Computed values

r2SCAN run on amorphous indium-zinc oxide (1:3 In:Zn), Zn atom (bonded to 4 O; 3.30 Å from the defect) at interstitial H (charge -1; as a hydroxyl; nearest metals Zn at 2.2 Å, Zn at 2.3 Å, Zn at 2.4 Å, Zn at 2.6 Å and In at 2.8 Å) (remark: such values missed their lab check; a learned potential made the glass; it may ionize in a larger cell; metals trap two of the electrons, and in HSE06 such forms are almost never as stable as charge +1) finished: C_Q (e²qQ/h) of ⁶⁷Zn = -24.3 MHz, quadrupolar asymmetry parameter ηQ = 0.30